Calculated properties

[r2SCAN+U] hexagonal MnNa6O4 in P63mc: rms atomic displacement of sodium per Cartesian direction at 0 K = 0.067 angstrom, rms atomic displacement of manganese per Cartesian direction at 0 K = 0.044 angstrom, rms atomic displacement of oxygen per Cartesian direction at 0 K = 0.066 angstrom
[r²SCAN] double perovskite O6ScSr2Ta in P21/c: rms atomic displacement of strontium per Cartesian direction at 0 K = 0.041 angstrom, rms atomic displacement of scandium per Cartesian direction at 0 K = 0.038 angstrom, rms atomic displacement of tantalum per Cartesian direction at 0 K = 0.026 angstrom, rms atomic displacement of oxygen per Cartesian direction at 0 K = 0.059 angstrom